First-principles data

β-iron disilicide | HSE06 hybrid DFT | computed band-gap energy 1.66 eV; vs observed: band gap 0.85 eV (β, direct)
Ni6PTi (No. 123) | MACE-MPA-0 (machine-learned potential) (remark: without LO-TO splitting) | highest-frequency Γ mode without LO–TO splitting 283 cm-1